Computed values

PBE predicts that cubic K2NiF6 [Fm-3m, No. 225] has a calculated smallest direct gap of 1.75 eV.